Simulation summary

Q: What does transition-state theory on rev-vdW-DF2//r2SCAN+rVV10 give for tricarbonyl(trimethylenemethane)ruthenium adsorbed on a full inhibitor layer of benzotriazole (bound by benzotriazole + OH* → C6H4N3* + H2O; 2.1 per nm²), less one molecule per cell, on a-SiO2 with a surface OH coverage of 4.1 per nm² (A = 1.45 nm² per cell) (remark: not checked against measurements; one patch of a glass that a learned potential made; the reference layer relaxed to a lower form; the slab has a lower form; with estimated vibrations)?
A: The Arrhenius desorption activation energy of the intact molecule at 250 °C is 0.55 eV, the log10 of the molecular desorption rate constant in s⁻¹ at 150 °C is 11.0, the log10 of the molecular desorption rate constant in s⁻¹ at 250 °C is 12.2 and the log10 of the molecular desorption rate constant in s⁻¹ at 350 °C is 13.1.

Q: What does DFT-r2SCAN give for Ru migration by the vacancy mechanism in Ta2N (P-31m) (on Ta's site, paired with a vacancy of Ta)?
A: The QTAIM (Bader) net atomic charge of Ru at the saddle point is -0.36 e, the transition-state ruthenium magnetic moment is 0.0 Bohr magnetons, the transition-state relaxation volume is -3.9 Å^3, the d_min(Ru-N) at the TS is 2.11 angstrom and the d_min(Ru-Ta) at the TS is 2.51 angstrom.

Q: What does rev-vdW-DF2 give for an ordered monolayer of the thiol C11H25NS (R-SH → RS* + H*, R = 11-aminoundecyl, H* on a surface anion) on adsorbate-free Cu2O(111) (remark: not checked against measurements; a non-stoichiometric surface may be more stable; a small difference, which magnifies errors; at one density or more, the molecules pull a cation off the surface, and may etch it; at one density or more, includes a rearrangement of the surface)?
A: The ΔE per added molecule (3.23 → 4.84 molecules/nm², ΔE < 0 favorable) is -2.7 eV.

Task: estimate the optB88-vdW//rev-vdW-DF2 result for the surface reaction SiF(ads) → F(ads) + Si(ads) on Mo(110) (remark: not checked against measurements).
Answer: reaction energy for separately adsorbed reactants and products 0.18 eV

Task: estimate the harmonic transition-state theory on r2SCAN+rVV10//rev-vdW-DF2 result for the loss of one H atom from adsorbed CH2CHCH2 to the Ir(111) surface, leaving CH2CHCH* and H* (remark: the same calculation in rev-vdW-DF2 missed its lab check on barriers).
Answer: log10 k_f(200 °C) in s⁻¹ 9.0, log10 k_f(300 °C) in s⁻¹ 9.6, log10 k_f(400 °C) in s⁻¹ 10.0 and log10 of the reverse rate constant in s⁻¹ at 300 °C, per site at unit coverages 7.4

Q: What does DD-PBE0 give for F_O in a-In2O3 (replacing O that was bonded to In at 2.09, 2.14, 2.21 and 2.27 Å, Fermi energy at the conduction band edge, with respect to ½F2 and ½O2) (remark: a learned potential made the glass; not checked against measurements; one site in one model)?
A: The defect formation energy, q = +1 is -1.28 eV.

Task: estimate the LAK on r2SCAN geometries result for a hydroxyl's O at interstitial H (charge +1) in amorphous InGaZnO_x (In/Ga/Zn molar ratio 3/1/2) (remark: such values missed their lab check; a learned potential made the glass; some sites aren't minima in HSE06; some sites include a lasting rearrangement of the glass).
Answer: ¹⁷O C_Q magnitude (mean of 22 sites) 5.62 MHz, smallest absolute ¹⁷O NQCC (C_Q) of 22 oxygen sites 2.82 MHz, max abs(C_Q) of ¹⁷O over 22 sites 7.15 MHz, variability (1 SD) in the magnitude of the ¹⁷O QCC (C_Q) across 22 sites 1.06 MHz, size of the quadrupole coupling C_Q of ¹⁷O (mean over the 3 sites where it's bonded to 2 In) 5.80 MHz and mean absolute nuclear quadrupole coupling constant C_Q of oxygen-17 across the 7 sites bonded to 2 indium and 1 zinc neighbours 5.70 MHz

Q: What does harmonic transition-state theory on rev-vdW-DF2 give for the reaction dmap* → CH3N(CH3)CH2CH(CH2)O* + H* on Al-terminated θ-CuAl2(001) (dmap: 1-dimethylamino-2-propoxide) (remark: this method missed its lab check on barriers; the surface itself rearranges)?
A: The log10 of the reverse rate constant in s⁻¹ at 300 °C, per site at unit coverages is 1.9.

Q: What does B2GP-PLYP-D3(BJ)//ωB97X-D3(BJ) give for the gas-phase dissociative electron attachment e⁻ + CoF2Cl → CoFCl⁻ + F (remark: not checked against measurements; spin-contaminated)?
A: The thermochemical reaction threshold ΔE(0 K) is 0.64 eV.

Q: What does PBEsol on r2SCAN geometries give for Cu migration by the vacancy mechanism in VN (P-6m2) (on V's site, paired with a vacancy of V) (remark: the same calculation in r2SCAN missed its lab check; a structure wasn't relaxed in its final electronic state)?
A: The E_a for diffusion at constant c_v is 2.08 eV.

Q: What does HSE06 on r2SCAN geometries give for a Zn atom (neighbours O at 1.97, 1.98, 2.15 and 2.20 Å; nearest metal In at 3.06 Å; 2.03 Å from the defect) at an O vacancy (charge +1; the missing O was bonded to 3 In and 1 Zn; nearest metals Zn at 2.0 Å, In at 2.1 Å, In at 2.6 Å, In at 3.1 Å and Zn at 3.6 Å) in amorphous InGaZnO_x (In/Ga/Zn molar ratio 4/2/3) (remark: not checked against measurements; a learned potential made the glass; it may ionize in a larger cell; the isotropic part lacks core polarization; this form is never the stable one in HSE06)?
A: The ⁶⁷Zn isotropic hf coupling is 78.0 MHz, the ⁶⁷Zn hyperfine coupling A_xx (smallest-magnitude principal value) is 75.6 MHz, the principal value of A(⁶⁷Zn) with the second-largest magnitude is 76.4 MHz and the ⁶⁷Zn HFC tensor principal value of greatest magnitude is 82.1 MHz.

Task: estimate the ωB97M-V/SMD//B3LYP-D4 result for the aqueous cleavage of the Si-O bond of Si(OH)-O at a corner of the cube Si8O12, whose other corners bear H (a cluster model of SiO2) by H3PO4 (3 extra explicit H2O, [etchant] = 1 M, associative pathway) (remark: this method missed its lab check).
Answer: ΔG_RC relative to isolated reactants (T = 25 °C) 14.4 kJ mol⁻¹, first transition-state free energy referenced to the reactants at infinite separation (silicon–oxygen bond formation, 25 °C) 63.7 kJ mol⁻¹, Gibbs free energy change for forming the intermediate adduct from the separated reactants at 25 °C 61.0 kJ mol⁻¹, free energy of the second transition state (Si–O bond breaking and 2 hydrogen transfers) with respect to the isolated reactants at 25 °C 81.2 kJ mol⁻¹ and ΔG(separated reactants → product complex) at 25 °C 32.2 kJ mol⁻¹

Task: estimate the r2SCAN+rVV10 result for a short-circuited MIM structure (insulator: wurtzite Al0.67Sc0.33N(0001), electrodes: TiN(001)) (8 cation planes in the film, cation-ordered with zigzag chains of the minority species, lattice mismatch taken up by straining the rock-salt TiN, sharp-interface monodomain model) (remark: the same calculation in HSE06 missed its lab check; the electrode is strained by up to 5.6%; a band edge is near the Fermi level in r2SCAN+rVV10, so carriers may spill into the film).
Answer: Φ_n (P pointing away from the interface) 1.13 eV, Φ_n (P pointing toward the interface) 0.08 eV, hole Schottky barrier height with polarization pointing away from the interface 1.87 eV and Φ_p (P pointing toward the interface) 2.92 eV

Task: estimate the vdW-DF2 result for SiMe3F adsorbed on bare RuAl(110) (coverage 1.00 per nm², intact) (remark: the same calculation in r2SCAN+rVV10 missed its lab check; at best metastable, as a reacted form is lower in r2SCAN+rVV10).
Answer: ΔE_ads (negative means binding) -0.42 eV

Q: What does DFT-r2SCAN give for an O atom (bonded to 4 Zn at 1.92 to 2.10 Å) in amorphous ternary oxide containing indium and zinc in a mole ratio of 1 to 5 (defect-free quenched configuration #2) (remark: such values missed their lab check; a learned potential made the glass)?
A: The C_Q(¹⁷O) is 0.84 MHz and the EFG tensor asymmetry is 0.37.

Task: estimate the ωB97M-V//ωB97X-D3(BJ) result for the gas-phase ion-pair formation e⁻ + MeCpH → MeCp⁺ + H⁻ + e⁻ (parent molecule: 1-methylcyclopentadiene) (remark: not checked against measurements; a ground state's spin is unsure).
Answer: thermochemical reaction threshold ΔE(0 K) 10.62 eV